Computed values

| crystal | symmetry | case | functional | result |
|---|---|---|---|---|
| SnAu2BaS4 | C222_1 | - | HSE06+SOC | thermoelectric power of the undoped crystal at 600 K -100 uV/K |
| PtGeS3 | C2/m | conduction electrons | r2SCAN+SOC | maximum S²σ/τ at 600 K 30 ×10¹⁰ W/(m K² s); maximum S²σ/τ at 900 K 48 ×10¹⁰ W/(m K² s) |
| CrSr2O4 | Cmce | - | r2SCAN+U | NN Cr–O separation 1.87 Å; NN Sr–O separation 2.50 Å |
| Cs2CdFe(CN)6 | Fm-3m | electrons | HSE06+SOC | maximum PF/τ at 300 K with a Seebeck coefficient of at least 100 μV/K in magnitude 3.1 ×10¹⁰ W/(m K² s); maximum PF/τ at 600 K with a Seebeck coefficient of at least 100 μV/K in magnitude 7.6 ×10¹⁰ W/(m K² s) |